Calculated properties

crystal; space group; system; functional; remark; result; expt.
GeYSb3Te7; P3m1; -; rev-vdW-DF2; -; mh* (harmonic average over directions) 0.147 m₀; -
LaZrNO2; Pmma; -; RPBE; doubtful; mh* (harmonic average over directions) 0.634 m₀; -
α-tin(II) sulfide; Pnma; -0.5% strain applied along the [001] axis; revPBE; -; mh* (harmonic average over directions) 0.277 m₀; unstrained SnS (orthorhombic, Pnma): hole mass 0.95 m_e (density-of-states)
ordered ScIn0.5Al0.5O3; R3; +1% (0001) biaxial strain; r2SCAN; doubtful; mh* (harmonic average over directions) 1.758 m₀; -
Pb2TiSnO6; I4mm; +1.5% biaxial strain in the (001) plane; r2SCAN; -; mh* (harmonic average over directions) 0.750 m₀; -
CdZn4S5; I-4m2; -; PBE; -; "mh* (harmonic average over directions) 0.377 m₀; Hill shear modulus 23.91 GPa; VRH Young's modulus 63.67 GPa; elastic modulus C11 106.0 GPa; elastic modulus C12 31.67 GPa"; -
ordered Sn0.25Ge0.75S; Pm; -; r2SCAN; -; mh* (harmonic average over directions) 0.455 m₀; -
Ca3AsSb; Pmm2; +1% biaxial strain in the (001) plane; RPBE; doubtful; mh* (harmonic average over directions) 0.756 m₀; -